{"formula": "orthorhombic PdS2", "sg": "Pbca", "case": "interstitial H, in the growth that favours it most", "xc": "r2SCAN+rVV10 with HSE06 band edges", "formation energy with Fermi level in mid gap [eV]": 1.51}